bare Mo(110) surface, reaction MoO2Cl2 → MoO2Cl* + Cl* at a full inhibitor layer of benzotriazole (bound by benzotriazole → C6H5N3*; 2.0 per nm²), 1.54 nm² cell | optB88-vdW//r2SCAN+rVV10 (remark: not checked against measurements; the inhibitors move aside, over an unknown barrier) | reaction energy from the separated reactants to the adsorbed products -2.38 eV
the reaction cyclo[CCCH2CH2CCHCH2CH]* + O* → cyclo[CCCH2CH2CCCH2CH]* + OH* on Ru(0001) | RPBE//rev-vdW-DF2 (remark: not checked against measurements) | reaction energy at infinite separation of the adsorbed species 0.35 eV
a-Si₃N₄ with an areal density of 4.3 per nm² for NH₂ and 4.3 per nm² for NH, reaction [C2F3O2]* + Ru(tmm)(CO)3 → [C2F3O2]Ru(tmm)(CO)2* + CO (Ru(tmm)(CO)3 = tricarbonyl(trimethylenemethane)ruthenium) at a full inhibitor layer of CF3COOH (bound by CF3COOH + NH2* → C2O2F3* + NH3; 3.4 per nm²), 1.16 nm² cell | ωB97M-V//r2SCAN+rVV10 (remark: not checked against measurements; its edge-sharing tetrahedra may be unusually reactive; one patch of a glass that a learned potential made; the slab has a lower form) | reaction energy from the separated reactants to the adsorbed products 0.80 eV | overall energy change of reaction from isolated reactants to isolated products 0.98 eV
the reaction SiFI3* → SiI3* + F* on Si-terminated TaSi2(10-12) | r2SCAN+rVV10//rev-vdW-DF2 (remark: not checked against measurements) | reaction energy at infinite separation of the adsorbed species -0.82 eV